Simulation summary

DFT-HSE06 run on interstitial C near the interface of nitrided SiO2 on the polar faces of 4H-SiC, 5.4 Å into the 4H-SiC from interface 2, the C face, (000-1), of 4H-SiC against nitrided SiO2, bonded to 1 C + 2 Si at charge +2, bonded to 4 Si at charge -2 (remark: one site in one model; this method missed its lab check; includes rebonding) finished: ε_vert(0 → -1) − E_VBM of 4H-SiC = 3.16 eV, lattice relaxation energy following the vertical 0 → -1 transition = 0.45 eV, ε_vert(-1 → 0) − E_VBM of 4H-SiC = 1.91 eV, lattice relaxation energy following the vertical -1 → 0 transition = 0.79 eV, configuration coordinate displacement ΔQ for the 0/-1 transition = 2.1 amu^½ Å